Crystal & Space group & Functional & Remark & Formation energy from the elements [eV/atom] \\
\hline
Ta4C & I41/amd & PBEsol & - & -0.06 \\
HfZr2Ru3Fe3Si3 & Imm2, no. 44 & r2SCAN & - & -0.52 \\
Hf3Fe2Ni & P4/mmm, no. 123 & OFR2 & - & -0.34 \\
SrMgC2O6 & R-3 & OFR2 & - & -2.18 \\
RuNiCu2Al4 & Pmmm & r2SCAN & - & -0.51 \\
Ti4Zn3 & P6/mmm, no. 191 & HSE06 & - & -0.11 \\
FeGa & Cmcm, no. 63 & HSE06 & not the ground state & 0.01 \\
Sc3Hf2ZrNi6 & C2/m, no. 12 & r2SCAN & - & -0.43 \\